DFT results

compound & system & method & remark & quadrupole coupling C_Q of ⁷¹Ga [MHz] \\
\hline
a-GaZnO (Ga:Zn = 5:1) & Ga atom (bonded to 5 O at 1.82 to 2.04 Å), melt-quench model no. 3, without defects & r2SCAN with semicore states & such values missed their lab check; a learned potential made the glass & -16.7 \\